Calculations on monoclinic SnTaO3(100) (space group C2, no. 5) (5.2 Å slab) with HSE12 yield a computed minimum vertical band gap of 2.135 eV. With N12-SX, we obtain for tetragonal Cs2PbF2Cl2(100) (space group I4/mmm, no. 139) (7.3 Å slab) a computed minimum vertical band gap of 4.757 eV. Calculations on trigonal Li2SrSe2(11-20) (space group P-3m1, no. 164) (12.9 Å slab) with HSE12s yield a computed minimum vertical band gap of 3.613 eV. Calculations on monoclinic Ca2PbBr6 (space group C2/m, no. 12) with HSE06+D3 yield a computed minimum vertical band gap of 4.423 eV. Calculations on HfZr4Se10 (space group C2/m) with HSE06+D3 yield a computed minimum vertical band gap of 1.102 eV. With mBEEF, we obtain for a (110)-oriented slab of ZrO2 (≈7 Å thick, O → S substitution at the outermost O sites) (remark: doubtful: the gap is so narrow that the bands may be crossed or inverted) a computed minimum vertical band gap of 0.183 eV. Calculations on Y2ScAlO6 (space group P21/c) with HSE yield a computed minimum vertical band gap of 6.503 eV. With MS1, we obtain for tetragonal AgPbSeF(101) (space group P4/nmm, no. 129) (11.2 Å slab) a computed minimum vertical band gap of 1.178 eV.